First-principles data

DFT (PBEsol) run on FePt2Ni6 in C2/m, (001) surface, 21.6 Å film finished: magnetic moment = 0.81 μB per atom
hybrid DFT (HSE06) run on CdCl2-type CoCl2, 2D form, 1 layer finished: magnetic moment = 1.00 μB per atom
r²SCAN+rVV10 run on Ta3WMn2 in No. 123, (101) surface plane, 11.7 Å film finished: magnetic moment = 0.34 μB per atom
DFT (PBEsol) run on V4MoMn5 in No. 123, (110) surface plane, 6.0 Å film (remark: doubtful) finished: magnetic moment = 0.24 μB per atom
HISS run on Sc2MnGe2 in No. 127, (100) surface plane, 9.8 Å film (remark: not the ground state) finished: magnetic moment = 0.93 μB per atom
BEEF-vdW run on Fe3Ga, (10-10)-oriented slab, about 13 Å thick, with Ni for the outermost Fe finished: magnetic moment = 1.49 μB per atom
hybrid DFT (HSE06) run on TiCoAl2 in No. 166, (11-20) surface plane, 4.1 Å film finished: magnetic moment = 0.79 μB per atom
LDA+SOC run on La2FeGaC in No. 123 finished: magnetic moment = 0.01 μB per atom
DFT (LDA) run on C1b NiMnSb finished: magnetic moment = 1.33 μB per atom; vs observed: saturation moment per atom = 1.31 μB (cubic, low temperature)
DFT (PBEsol) run on EuHg in No. 221, (110) surface plane, 8.1 Å film finished: magnetic moment = 3.56 μB per atom
DFT (PBEsol) run on KNa2CrO4 in No. 121, (100) surface plane, 11.5 Å film finished: magnetic moment = 0.12 μB per atom
hybrid DFT (HSE06) run on Co4Ni in Immm, (001) surface, 12.2 Å film finished: magnetic moment = 1.70 μB per atom